First-principles data

r2SCAN with HSE06 band edges run on crystalline Ti on top of a-HfO2, with 7 interfacial O atoms per nm² (remark: a learned potential made the glass; doubtful) finished: Schottky barrier Φp = 4.232 eV
r2SCAN+rVV10 run on trigonal ZrSe2 (0001) covered by cubic PdCu3 (111) (remark: this method failed a lab check: work of separation) finished: W_sep = 1.02 J/m^2
r2SCAN with HSE06 band edges run on Ti3Si on amorphous ZrO2 (remark: a learned potential made the glass; doubtful) finished: Schottky barrier Φp = 4.151 eV
r2SCAN+rVV10 run on rhombohedral IrF3 (01-12) covered by orthorhombic Si2N2O (110) finished: W_sep = 2.15 J/m^2, shortest interfacial contact distance = 1.79 angstrom, interface dipole potential step ΔV = -1.28 eV
r2SCAN+rVV10 run on cubic ScPdSb (110) covered by fluorite-type PtIn2 (110) (remark: this method failed a lab check: work of separation) finished: W_sep = 2.36 J/m^2
r2SCAN with HSE06 band edges run on VN on diamond(110) (remark: this method failed its lab check) finished: Schottky barrier Φn = 4.28 eV, Schottky barrier Φp = 1.02 eV
r2SCAN with HSE06 band edges run on crystalline Ag3W on top of a-Al2O3, with 2 interfacial O atoms per nm² (remark: a learned potential made the glass; doubtful) finished: Schottky barrier Φp = 3.735 eV
r2SCAN+rVV10 run on L12 NbRh3 (100) covered by orthorhombic NiGe (001) finished: W_sep = 3.74 J/m^2, shortest interfacial contact distance = 2.32 angstrom, V_CPD = -0.29 eV
r2SCAN+rVV10 run on tetragonal HgCdTe2 (100) [zincblende (110)] covered by cubic Fe4N (110) finished: shortest interfacial contact distance = 2.59 angstrom, interface dipole potential step ΔV = -0.47 eV
r2SCAN+rVV10 run on trigonal CaMg2N2 (0001) covered by tetragonal TiAlN2 (001) [rock salt (100)] (remark: this method failed a lab check: work of separation) finished: W_sep = 1.64 J/m^2
r2SCAN+rVV10 with HSE06 band edges run on Pnma Ni2Si(001) on Cc Cu2SiS3(010) (remark: this method failed a lab check: a barrier's change between two metals on one substrate) finished: Schottky barrier Φn = 1.66 eV, Schottky barrier Φp = 0.84 eV
r2SCAN+rVV10 run on TiN(001) on W-ended WC(0001) (tungsten carbide structure) finished: W_sep = 2.56 J/m^2, metal–substrate work of adhesion Wa (not exceeding 2σ_metal) = 2.56 J/m^2, Young's contact angle = 64 °, interfacial distance = 2.26 angstrom
r2SCAN with HSE06 band edges run on YGa2 on InGaP2(001) (remark: this method failed its lab check) finished: Schottky barrier Φn = 0.74 eV, Schottky barrier Φp = 0.99 eV
r2SCAN+rVV10 run on cubic LaZn (100) covered by tetragonal Co2B (211) finished: W_sep = 3.50 J/m^2, shortest interfacial contact distance = 2.24 angstrom, V_CPD = 0.87 eV
r2SCAN+rVV10 with HSE06 band edges run on Fddd RuAl2(111) on R-3 MnTiO3(0001) finished: valence band discontinuity ΔEv (positive if higher in RuAl2) = 2.75 eV, conduction band discontinuity ΔEc (positive if higher in RuAl2) = -0.01 eV
r2SCAN+rVV10 run on monoclinic As2Se3 (010) covered by AlB2-type YSi2 (10-10) (remark: this method failed a lab check: work of separation) finished: W_sep = 0.37 J/m^2
r2SCAN+rVV10 run on Pna21 ZnSiN2(010) on P2/c NiWO4(120) finished: W_sep = 1.60 J/m^2, shortest interfacial contact distance = 1.69 angstrom, interface dipole potential step ΔV = 0.52 eV
r2SCAN run on amorphous B1O0.6N0.6 on 4H-SiC (remark: a learned potential made the glass) finished: density of the insulating layer = 1.727 g/cm3, optical dielectric constant of the insulator = 2.635
r2SCAN+rVV10 with HSE06 band edges run on Mo (110)/Ti-terminated CaTiO3 (010) interface finished: Schottky barrier Φn = 0.44 eV
r2SCAN+rVV10 run on B2 TiRe (110) covered by cubic TiW (110) [bcc (110)] finished: W_sep = 6.18 J/m^2, shortest interfacial contact distance = 2.59 angstrom, V_CPD = -0.10 eV
r2SCAN run on HfIr3 on Ge(001) finished: specific interface energy γi = 0.62 J/m^2
r2SCAN run on a-Ga0.9Zn0.1O1.45/InGaAs2 (remark: a learned potential made the glass; this method failed its lab check) finished: density of the insulating layer = 5.151 g/cm3, optical dielectric constant of the insulator = 3.522
HSE06 with spin–orbit coupling run on Si1−xSnx (x = 0.125)/Si1−xGex (x = 0.53125), strained to Si (110) finished: conduction band discontinuity ΔEc (positive if higher in Si0.46875Ge0.53125) = 0.331 eV, valence band discontinuity ΔEv (positive if higher in Si0.875Sn0.125) = -0.037 eV, computed Eg(Si0.875Sn0.125) = 0.370 eV, computed Eg(Si0.46875Ge0.53125) = 0.663 eV
dielectric-dependent PBE0 run on a-AlO1.29N0.14/Si3Ge (remark: a learned potential made the glass; this method failed its lab check) finished: computed insulator band gap = 6.480 eV
r2SCAN+rVV10 run on Ni (111)/LiYF4 (112) interface finished: interfacial distance = 1.99 angstrom
r2SCAN+rVV10 with HSE06 band edges run on hexagonal MoS2 (0001) on a P-AuBr (001) substrate finished: valence band discontinuity ΔEv (positive if higher in MoS2) = 0.13 eV, conduction band discontinuity ΔEc (positive if higher in MoS2) = -0.93 eV
r2SCAN+rVV10 with HSE06 band edges run on orthorhombic IrSi (010)/rock-salt KH (110) stack (remark: this method failed a lab check: a barrier's change between two metals on one substrate) finished: Schottky barrier Φn = 1.13 eV, Schottky barrier Φp = 3.38 eV
r2SCAN run on largely disordered NiTa on top of a-ZrO2, with 2 interfacial O atoms per nm² (remark: a learned potential made the glass) finished: Φm,vac (separated metal slab) = 4.244 eV, unrelaxed W_sep = 3.700 J/m^2
r2SCAN+rVV10 with HSE06 band edges run on cubic LaAlO3 (110) on a tetragonal Ga2AsP (100) [zincblende (110)] substrate finished: valence band discontinuity ΔEv (positive if higher in LaAlO3) = -3.82 eV, conduction band discontinuity ΔEc (positive if higher in LaAlO3) = -0.71 eV
r2SCAN run on Al in place of Si at the interface of β-Si3N4 on Si(111), 0.49×10¹⁴ per cm² (remark: an idealized interface; this method failed its lab check) finished: interfacial segregation energy (Si bulk reference) = -1.00 eV
HSE06 with spin–orbit coupling run on Hg0.4375Cd0.5625S0.0625Se0.9375/ZnTe on ZnTe(001) finished: conduction band discontinuity ΔEc (positive if higher in ZnTe) = 1.835 eV, valence band discontinuity ΔEv (positive if higher in Hg0.4375Cd0.5625S0.0625Se0.9375) = -0.482 eV, computed Eg(Hg0.4375Cd0.5625S0.0625Se0.9375) = 0.637 eV, computed Eg(ZnTe) = 1.989 eV
r2SCAN with hybrid band edges run on amorphous Ca0.9Si0.1O1.1 on 4H-SiC (remark: a learned potential made the glass) finished: valence band discontinuity ΔEv (positive if higher in 4H-SiC) = 2.705 eV